First-principles data

With a search for other structures (r2SCAN+rVV10, from learned potentials' guesses), we obtain for CsRh6Te2 (P4/mmm) a height above the crystal of the lowest other structure that a search finds of 1 meV per atom.
With a search for other structures (r2SCAN+rVV10, from learned potentials' guesses), we obtain for InHf2ZrS6 (P-31m) a height above the crystal of the lowest other structure that a search finds of -18 meV per atom.